Crystal; Space group; Method; Result
ScPd6Sb2; C2/m; r²SCAN; "Sc 3d orbital occupancy per atom 1.8; band center ε_3d − EF of occupied Sc states -3.14 eV; Pd 4d orbital occupancy per atom 9.4; band center ε_4d − EF of occupied Pd states -3.20 eV; Sb 5s orbital occupancy per atom 1.5; band center ε_5s − EF of occupied Sb states -10.42 eV"
BaLaON; Pmc21; r²SCAN; "O 2p orbital occupancy per atom 5.0; oxygen 2p band centre (filled states only, valence band top at zero) -2.66 eV; N 2p orbital occupancy per atom 4.2; nitrogen 2p band centre (filled states only, valence band top at zero) -0.94 eV"
Zn4TeSe3; R3m; r²SCAN+rVV10; "Se 4p orbital occupancy per atom 5.2; selenium 4p band centre (filled states only, valence band top at zero) -3.30 eV"
K3Bi2V3O12; C2/c; r²SCAN; "K 3p orbital occupancy per atom 6.0; potassium 3p band centre (filled states only, valence band top at zero) -11.74 eV; Bi 6s orbital occupancy per atom 1.7; bismuth 6s band centre (filled states only, valence band top at zero) -7.80 eV; Bi 6p orbital occupancy per atom 1.2; bismuth 6p band centre (filled states only, valence band top at zero) -3.86 eV"
BaPdGa3; Cmcm; r²SCAN; "Ba 5p orbital occupancy per atom 5.9; band center ε_5p − EF of occupied Ba states -13.16 eV; Pd 4d orbital occupancy per atom 9.3; band center ε_4d − EF of occupied Pd states -3.04 eV; Ga 4s orbital occupancy per atom 1.2; band center ε_4s − EF of occupied Ga states -5.90 eV"
Fe5ZnGa2; I4/mmm; r²SCAN; "Ga 4p orbital occupancy per atom 2.9; band center ε_4p − EF of occupied Ga states -4.03 eV"
MgCoMn3O8; C2/m; r²SCAN+U; "Co 3d orbital occupancy per atom 7.2; cobalt 3d band centre (filled states only, valence band top at zero) -2.76 eV; Mn 3d orbital occupancy per atom 4.8; manganese 3d band centre (filled states only, valence band top at zero) -4.57 eV; O 2p orbital occupancy per atom 5.0; oxygen 2p band centre (filled states only, valence band top at zero) -3.93 eV"
HfZr2Ni4P4; Pm; r²SCAN; "Hf 5d orbital occupancy per atom 3.2; band center ε_5d − EF of occupied Hf states -3.52 eV; Zr 4d orbital occupancy per atom 3.2; band center ε_4d − EF of occupied Zr states -3.31 eV; Ni 3d orbital occupancy per atom 8.9; band center ε_3d − EF of occupied Ni states -2.52 eV"
Ba3PbO4; C2/m; r²SCAN; "Ba 5p orbital occupancy per atom 5.9; barium 5p band centre (filled states only, valence band top at zero) -11.73 eV; Pb 6s orbital occupancy per atom 1.7; lead 6s band centre (filled states only, valence band top at zero) -6.58 eV; Pb 6p orbital occupancy per atom 1.3; lead 6p band centre (filled states only, valence band top at zero) -2.57 eV"
Rb5LiNiSi2O8; C2/c; r²SCAN+U; "O 2p orbital occupancy per atom 5.2; oxygen 2p band centre (filled states only, valence band top at zero) -2.59 eV"
C19H13BrO; P-1; r²SCAN+rVV10; "Br 4p orbital occupancy per atom 5.0; bromine 4p band centre (filled states only, valence band top at zero) -2.57 eV"
BaCu2GeS4; P3121; r²SCAN; "Ge 4p orbital occupancy per atom 2.2; S 3p orbital occupancy per atom 4.9; sulfur 3p band centre (filled states only, valence band top at zero) -3.57 eV"
LiTlGa2Cl8; R-3; r²SCAN+rVV10; "Tl 6s orbital occupancy per atom 2.0; thallium 6s band centre (filled states only, valence band top at zero) -2.40 eV; Tl 6p orbital occupancy per atom 0.6; Ga 4s orbital occupancy per atom 0.9; gallium 4s band centre (filled states only, valence band top at zero) -7.45 eV; Ga 4p orbital occupancy per atom 1.5"
Na2BiAcF8; Pmmm; r²SCAN; "Ac 5f orbital occupancy per atom 0.4; actinium 5f band centre (filled states only, valence band top at zero) -2.54 eV; F 2p orbital occupancy per atom 5.6; fluorine 2p band centre (filled states only, valence band top at zero) -2.40 eV"
CaPtTeO6; P-31c; r²SCAN; "Pt 5d orbital occupancy per atom 7.6; platinum 5d band centre (filled states only, valence band top at zero) -3.44 eV; Te 5s orbital occupancy per atom 0.8; tellurium 5s band centre (filled states only, valence band top at zero) -9.89 eV; Te 5p orbital occupancy per atom 1.2; tellurium 5p band centre (filled states only, valence band top at zero) -5.96 eV"
Pd2SbTe2; C2/m; r²SCAN; "Pd 4d orbital occupancy per atom 9.3; band center ε_4d − EF of occupied Pd states -3.28 eV; Sb 5s orbital occupancy per atom 1.7; band center ε_5s − EF of occupied Sb states -9.59 eV; Sb 5p orbital occupancy per atom 3.2; band center ε_5p − EF of occupied Sb states -3.76 eV"
Sm2Pd2Cd; P4/mbm; r²SCAN; "Sm 5d orbital occupancy per atom 2.2; band center ε_5d − EF of occupied Sm states -2.26 eV; Pd 4d orbital occupancy per atom 9.3; band center ε_4d − EF of occupied Pd states -3.36 eV; Cd 4d orbital occupancy per atom 9.9; band center ε_4d − EF of occupied Cd states -8.85 eV"
Ba2Pd4Ge3Sb; P-4m2; r²SCAN; "Ge 4p orbital occupancy per atom 3.0; band center ε_4p − EF of occupied Ge states -2.84 eV; Sb 5s orbital occupancy per atom 1.7; band center ε_5s − EF of occupied Sb states -9.48 eV; Sb 5p orbital occupancy per atom 3.6; band center ε_5p − EF of occupied Sb states -3.11 eV"
C2H7ClN4S; P21/c; r²SCAN+rVV10; "C 2p orbital occupancy per atom 1.8; carbon 2p band centre (filled states only, valence band top at zero) -6.72 eV; H 1s orbital occupancy per atom 0.5; hydrogen 1s band centre (filled states only, valence band top at zero) -8.26 eV; N 2p orbital occupancy per atom 3.8; nitrogen 2p band centre (filled states only, valence band top at zero) -6.09 eV"
Y2Ir4ZnSi3; P-4m2; r²SCAN; "Si 3p orbital occupancy per atom 2.9; band center ε_3p − EF of occupied Si states -4.37 eV"
CsOH·2H2O; Pca21; r²SCAN; "Cs 5p orbital occupancy per atom 6.0; cesium 5p band centre (filled states only, valence band top at zero) -6.22 eV; O 2p orbital occupancy per atom 5.1; oxygen 2p band centre (filled states only, valence band top at zero) -2.42 eV; H 1s orbital occupancy per atom 0.4; hydrogen 1s band centre (filled states only, valence band top at zero) -5.86 eV"
LaIrSn3; Pmn21; r²SCAN; "Sn 5s orbital occupancy per atom 1.4; band center ε_5s − EF of occupied Sn states -7.30 eV; Sn 5p orbital occupancy per atom 2.5; band center ε_5p − EF of occupied Sn states -2.68 eV"
Zr4CuSnC2; P-6m2; r²SCAN; "Sn 5p orbital occupancy per atom 2.8; band center ε_5p − EF of occupied Sn states -2.94 eV; C 2p orbital occupancy per atom 3.3; band center ε_2p − EF of occupied C states -3.31 eV"
La4Ni2Cu5; P2/m; r²SCAN; "La 5d orbital occupancy per atom 2.4; band center ε_5d − EF of occupied La states -2.26 eV; La 4f orbital occupancy per atom 0.2; band center ε_4f − EF of occupied La states -1.90 eV; Ni 3d orbital occupancy per atom 8.9; band center ε_3d − EF of occupied Ni states -1.84 eV"